{"formula": "α-cristobalite SiO2(101) with 4.9 Si-CH3 per nm²", "case": "O atom (in N2O; bonded to N, and to Si of the surface) of reacted N2O (turned into CH3N2O (with CH3 from the slab, on Si)), coverage 0.61 per nm²", "xc": "r²SCAN on r²SCAN+rVV10 geometries", "remark": "other products may be lower", "ground-state Bader charge of O [e]": -1.05, "Bader charge on O in the core-hole state, including the charge of the hole [e]": -0.63, "Bader electrons gained by the adsorbate upon core-hole creation (overestimates the charge transfer)": 0.33}
{"formula": "m-hafnium oxide", "case": "Na_Hf defect, charge -3", "xc": "DFT-r2SCAN", "average net Bader charge of 2 oxygen atoms at a distance of 2.2 Å from the defect centre [e]": -1.26, "partial charge q from Bader analysis of one O atom 2.3 Å away from the defect center, the lower in signed value of 2 types there [e]": -1.33, "partial charge q from Bader analysis of one O atom 2.3 Å away from the defect center, the higher in signed value of 2 types there [e]": -1.26, "average net Bader charge of 3 oxygen atoms at a distance of 2.4 Å from the defect centre [e]": -1.33, "Bader charge of one Hf atom 3.2 Å from the defect center [e]": 2.63, "Bader charge of one Hf atom 3.3 Å from the defect center [e]": 2.65}